Calculations on C2PSeTi4(11-20) surface in P-6m2, No. 187 (8.0 Å film) with SOGGA (remark: doubtful: it includes the strain energy of another functional's geometry) yield a specific surface energy of 2.4 J m⁻².